Calculations on a (100) slab of monoclinic NaAgF2 in C2/m (8.2 Å thin film) with DFT-r2SCAN yield a γ_surf of 0.3 J m⁻².
With DFT-r2SCAN, we obtain for Se-site Cl (site 1 of 8) in a sheet of Hf3Ti2Se8Te2 (1 out of 16) a lattice parameter a of 3.740 Å, a b of 16.25 Å, a height difference Δz between the highest and lowest atoms of 3.442 Å, an average nearest-neighbor distance at the 3-coordinate dopant site of 2.613 Å and a change in the in-plane area per atom of -0.047 %.
Calculations on a neutral Mo-on-Cr antisite defect in cubic NbMoCr4 in F-43m (24-site supercell, all Δμ = 0 relative to the elemental phases) with r2SCAN+rVV10 yield a defect formation energy of 0.3 eV.
Calculations on tetragonal BaRhIrSn2 in I-4m2 with DFT (LDA) (remark: doubtful: it includes the strain energy of another functional's geometry) yield a formation energy from the elements of -0.5 eV/atom.
With DFT-r2SCAN, we obtain for Sc-site Hf in cubic Ra2ScSbO6 in Fm-3m (1 out of 4) (remark: doubtful) a substitution energy E_sub of 1.4 eV.
With DFT-HSE06, we obtain for a (101) slab of tetragonal Ag4Sn in I4/m (7.1 Å thin film) (remark: doubtful: it includes the strain energy of another functional's geometry) a γ_surf of 0.8 J m⁻².
With DFT-PBEsol, we obtain for monoclinic HgMg2CdTe4 in Cm an average volume per atom of 34 A^3/atom.
With PET-OMat-S (machine-learned potential), we obtain for S-site Bi (next to 3 Cr and 1 Ni) in tetragonal Cr4NiGaS8 in I-4m2 (1 out of 16) a substitution energy E_sub of 2.8 eV.
Calculations on hexagonal Y8Ni in P-62m with DFT-HSE06 yield a density of states within about 0.4 eV of the Fermi energy of 1.015 states/eV per atom.
With rev-vdW-DF2, we obtain for a neutral Al-on-Ir antisite in Ir2RhAl3 in P4/mmm (24-atom cell, from the pure elements) (remark: doubtful: it includes the strain energy of another functional's geometry) a defect formation energy of 2.5 eV.
With MACE-MPA-0 (machine-learned potential), we obtain for a neutral vacancy on the Ge sublattice (5-fold site) in tetragonal SrMg4Ge3 in P4/mmm (32-site supercell, all Δμ = 0 relative to the elemental phases) a defect formation energy of 1.6 eV.
Calculations on La2RhCo3As4 in C222 with HSE03 yield a density of states within about 0.4 eV of the Fermi energy of 0.407 states/eV per atom, a spin polarization P close to the Fermi level of -5.41 % and a maximum site-projected spin moment of 1.877 μB.
With DFT-PBEsol, we obtain for SbGaS2Te in Cc a B_0 of 16 GPa.
Calculations on tetragonal CaCoNiGe2 in I-4m2 with DFT-r2SCAN yield a density of states within about 0.4 eV of the Fermi energy of 0.486 states/eV per atom, a spin polarization P close to the Fermi level of 6.26 % and a maximum site-projected spin moment of 1.086 μB.
Calculations on a (0001) slab of hexagonal Mg3BN3 in P63/m (6.7 Å thin film) with DFT-r2SCAN yield an IP of 5.0 eV.
Calculations on Zr-site Hf (13-fold site) in hexagonal Zr6CoSn2 in P-62m (1 out of 18) with DFT-r2SCAN yield a density of states within about 0.4 eV of the Fermi energy of 0.955 states/eV per atom.